{"compound": "bare W(110) surface", "system": "reaction [C5H7O2]* + Hf(MeCp)2Me2 → Me* + [C5H7O2]Hf(MeCp)2Me* (Hf(MeCp)2Me2 = dimethylbis(methylcyclopentadienyl)hafnium) at a full inhibitor layer of acetylacetone (enol) (bound by Hacac → C5H7O2* + ½ H2; 2.7 per nm²), 1.48 nm² surface unit cell", "method": "rev-vdW-DF2//r2SCAN+rVV10", "remark": "not checked against measurements; a higher saddle may lie on the way; an unconfirmed saddle", "ΔE_TS (vs. separated reactants) [eV]": 2.07, "transition-state energy relative to the adsorbed state [eV]": 2.65}
{"compound": "bare Cu(111) surface", "system": "reaction [C2H5S]* + HfCl4 → Cl* + [C2H5S]HfCl3 at a full inhibitor layer of diethyl disulfide (bound by Et2S2 → 2 C2H5S*; 2.7 per nm²), 1.48 nm² surface unit cell", "method": "r2SCAN+rVV10", "remark": "not checked against measurements; from a constrained structure, not a true saddle; the products lie above the transition state; the top may be a constrained point on the way into the layer", "ΔE_TS (vs. separated reactants) [eV]": -0.48}
{"compound": "bare TiN(100) surface", "system": "reaction Ru(tmm)(CO)3 → Ru(tmm)(CO)2* + CO* (Ru(tmm)(CO)3 = tricarbonyl(trimethylenemethane)ruthenium) at a full inhibitor layer of 1,2-ethanedithiol (bound by ethanedithiol → C2H5S2* + ½ H2; 3.4 per nm²), supercell area 1.78 nm², p_gas = 10 Pa", "method": "transition-state theory on optB88-vdW//r2SCAN+rVV10", "remark": "not checked against measurements; an unconfirmed saddle; its electronic state is in doubt; the reference layer relaxed to a lower form; with estimated vibrations", "log10 of the forward rate constant from the adsorbed state (s⁻¹) at 250 °C": -4.4}
{"compound": "bare Ru(0001) surface", "system": "inhibitor layer of pinacolborane (bound by HBpin → BC6H12O2* + ½ H2), 1.57 nm² surface unit cell", "method": "RPBE//r2SCAN+rVV10", "remark": "r2SCAN+rVV10 missed its lab check on layers' densities and losses", "θ_sat, until sites run out or further molecules gain over 1.3 eV less than the first [molecules per nm²]": 2.5}
{"compound": "hydroxylated monoclinic HfO2(-111), with 2.3 terminal OH and 2.3 bridging OH per nm²", "system": "reaction BuSH → SBu* + H* (by S-H scission; BuSH = butanethiol), 1.31 nm² cell, gas at 10 Pa", "method": "transition-state theory on HSE06-D3(BJ)//r2SCAN+rVV10", "remark": "r2SCAN+rVV10 missed its lab check on sticking probabilities; with estimated vibrations", "log10 of the forward rate constant from the adsorbed state (s⁻¹) at 250 °C": 12.2}
{"compound": "bare Ir(111) surface", "system": "reaction Ru(EtCp)2 → Ru(EtCp)* + EtCp* (Ru(EtCp)2 = bis(ethylcyclopentadienyl)ruthenium) at a full inhibitor layer of (dimethylamino)trimethylsilane (bound by SiMe3(NMe2) → SiC5H14N* + ½ H2; 1.9 per nm²), supercell area 1.59 nm², p_gas = 10 Pa", "method": "transition-state theory on rev-vdW-DF2//r2SCAN+rVV10", "remark": "not checked against measurements; a higher saddle may lie on the way; from a constrained structure, not a true saddle; the inhibitors move aside, over an unknown barrier; the product can fall back, so it assumes a further step that takes 1 s; the top may be a constrained point on the way into the layer; with estimated vibrations", "log10 of the net rate per site in s⁻¹ at 150 °C, for this reaction in the absence of competing ones": -36.4, "log10 of the net rate per site in s⁻¹ at 250 °C, for this reaction in the absence of competing ones": -32.3, "log10 of the net rate per site in s⁻¹ at 350 °C, for this reaction in the absence of competing ones": -29.4}
{"compound": "amorphous MoO3 slab with a surface OH density of 4.1 per nm², modeling the native oxide on molybdenum", "system": "HfCl4 adsorbed on a full inhibitor layer of ethanol (bound by EtOH + OH* → C2H5O* + H2O; 3.4 per nm²), 1.46 nm² surface unit cell", "method": "r2SCAN+rVV10", "remark": "not checked against measurements; one patch of a glass that a learned potential made", "molecular E_ads, negative for exothermic adsorption [eV]": -1.74}
{"compound": "bare Mo(110) surface", "system": "reaction ZnEt2 → ZnEt* + Et* (ZnEt2 = diethylzinc) at a full inhibitor layer of butanethiol (bound by BuSH → C4H9S* + ½ H2; 5.9 per nm²), supercell area 1.54 nm², p_gas = 10 Pa", "method": "transition-state theory on optB88-vdW//r2SCAN+rVV10", "remark": "not checked against measurements; from a constrained structure, not a true saddle; the inhibitors move aside, over an unknown barrier; the product can fall back, so it assumes a further step that takes 1 s; the top may be a constrained point on the way into the layer; with estimated vibrations", "log10 of the net rate per site in s⁻¹ at 150 °C, for this reaction in the absence of competing ones": -22.5, "log10 of the net rate per site in s⁻¹ at 250 °C, for this reaction in the absence of competing ones": -20.8, "log10 of the net rate per site in s⁻¹ at 350 °C, for this reaction in the absence of competing ones": -19.6}
{"compound": "dried amorphous SiO2, with strained, exposed Si and 1.4 free OH per nm²", "system": "methoxo(methyl)bis(methylcyclopentadienyl)hafnium adsorbed, 1.45 nm² cell, gas at 10 Pa", "method": "transition-state theory on HSE06-D3(BJ)//r2SCAN+rVV10", "remark": "not checked against measurements; one patch of a glass that a learned potential made; the slab has a lower form", "log10 of the equilibrium fractional coverage by the intact molecule at 250 °C, ignoring reactions": 0.0}
{"compound": "Si(100)-(2×1) with two H per dimer, one on each dimer atom", "system": "reaction Si-H* + Ru(dmpd)2 → Si-Ru(dmpd)* + Hdmpd (with further changes of bonds; Ru(dmpd)2 = bis(2,4-dimethylpentadienyl)ruthenium), supercell area 1.18 nm², p_gas = 10 Pa", "method": "transition-state theory on rev-vdW-DF2//r2SCAN+rVV10", "remark": "this method missed its lab check on sticking probabilities; a lower path may exist; crowded by its periodic images; other bonds change too; the saddle may be that of another motion", "log10 of the net rate per site in s⁻¹ at 150 °C, for this reaction in the absence of competing ones": -8.6, "log10 of the net rate per site in s⁻¹ at 250 °C, for this reaction in the absence of competing ones": -7.0, "log10 of the net rate per site in s⁻¹ at 350 °C, for this reaction in the absence of competing ones": -6.0, "log10 of the net rate per site in s⁻¹ at 450 °C, for this reaction in the absence of competing ones": -5.1}
{"compound": "amorphous WO3, OH coverage 4.1 nm⁻² (native WOx model)", "system": "reaction O-H* + Ru(EtCp)(dmpd) → O-Ru(EtCp)* + Hdmpd (Ru(EtCp)(dmpd) = (2,4-dimethylpentadienyl)(ethylcyclopentadienyl)ruthenium), supercell area 1.46 nm², p_gas = 10 Pa", "method": "transition-state theory on HSE06-D3(BJ)//r2SCAN+rVV10", "remark": "not checked against measurements; one patch of a glass that a learned potential made", "k_B T² d ln k_des/dT for the gaseous product at 250 °C [eV]": 1.13, "base-10 logarithm of the product desorption rate constant in s⁻¹ at 250 °C": 9.4}
{"compound": "a-Al2O3 with a surface OH coverage of 7.2 per nm²", "system": "reaction SiPh(OMe)3 → SiPh(OMe)2* + OMe* (with one of the surface's OH pulled off it and onto the Si, so that the unit has no bond to the surface; SiPh(OMe)3 = trimethoxy(phenyl)silane), 2.22 nm² surface unit cell", "method": "optB88-vdW//r2SCAN+rVV10", "remark": "not checked against measurements; a product has no bond to the surface, and might desorb; one patch of a glass that a learned potential made; the slab has a lower form", "reaction energy from the separated reactants to the adsorbed products [eV]": -1.36}
{"compound": "bare Pt(111) surface", "system": "H2O adsorbed on a full inhibitor layer of bis(dimethylamino)dimethylsilane (bound by SiMe2(NMe2)2 → SiC6H17N2* + ½ H2; 1.2 per nm²), 1.67 nm² surface unit cell", "method": "r2SCAN+rVV10", "remark": "this method missed its lab check on layers' densities and losses", "molecular E_ads, negative for exothermic adsorption [eV]": -0.56}
{"compound": "a-Ta2O5 with a surface OH coverage of 4.7 per nm²", "system": "reaction Mo(MeCp)(CO)2(NO) → Mo(CO)2(NO)* + MeCp* (Mo(MeCp)(CO)2(NO) = dicarbonyl(methylcyclopentadienyl)(nitrosyl)molybdenum), 1.27 nm² surface unit cell", "method": "HSE06-D3(BJ)//r2SCAN+rVV10", "remark": "r2SCAN+rVV10 missed its lab check on barriers; one patch of a glass that a learned potential made; the saddle may be that of another motion; the slab has a lower form", "transition-state energy relative to the adsorbed state [eV]": 1.97, "ΔE_TS (vs. separated reactants) [eV]": 0.45}
{"compound": "a-TiO2:OH (4.1 per nm²) with O-Ru(cymene)(chd·H)* from the O-H* + Ru(cymene)(chd) step", "system": "H2 adsorbed, 1.46 nm² surface unit cell", "method": "transition-state theory on rev-vdW-DF2//r2SCAN+rVV10", "remark": "not checked against measurements; one patch of a glass that a learned potential made", "log10(k_des/s⁻¹) for molecular desorption at 350 °C": 13.1, "log10(k_des/s⁻¹) for molecular desorption at 450 °C": 13.0}
{"compound": "bare C54-TiSi2(001)", "system": "reaction Hf(NMe2)4 → C8H23HfN4* + H* (by C-H scission; Hf(NMe2)4 = tetrakis(dimethylamido)hafnium) at a full inhibitor layer of 3-hexyne (bound by hexyne → C6H9* + H*; 2.6 per nm²), less one molecule per cell,, 1.57 nm² cell, gas at 10 Pa", "method": "transition-state theory on rev-vdW-DF2//r2SCAN+rVV10", "remark": "not checked against measurements; assumes that the H is carried off; from a constrained structure, not a true saddle; the slab has a lower form; with estimated vibrations", "log10 of the net rate per site in s⁻¹ at 150 °C, for this reaction in the absence of competing ones": -1.3, "log10 of the net rate per site in s⁻¹ at 250 °C, for this reaction in the absence of competing ones": -2.2, "log10 of the net rate per site in s⁻¹ at 350 °C, for this reaction in the absence of competing ones": -3.0}
{"compound": "AlN(0001), with NH2 on three in four of the top Al atoms and NH3 on the rest, carrying the product of Ru(chd)(CO)3 → Ru(chd)(CO)2* + CO", "system": "reaction Ru(chd)(CO)2* + H2 → Ru(chd)(CO)2(H2) (which leaves the surface), 1.00 nm² surface unit cell", "method": "optB88-vdW//r2SCAN+rVV10", "remark": "not checked against measurements; the gaseous product is hardly bound there; the polar slab has an unscreened field; the surface rearranged as it relaxed", "reaction energy from the separated reactants to the adsorbed products [eV]": -0.14}
{"compound": "bare Co(0001) surface", "system": "reaction C4H10O3P* → C4H10O2P* + O* at a full inhibitor layer of butylphosphonic acid (bound by BuPO3H2 → PC4H10O3* + ½ H2; 5.4 per nm²), 1.47 nm² surface unit cell", "method": "r2SCAN+rVV10", "P–O separation at the saddle point for the bond that breaks [Å]": 1.95, "minimum possible magnitude of the transition state's imaginary frequency [1/cm]": 244, "zero-point energy (ZPE) correction to the activation barrier [eV]": -0.06}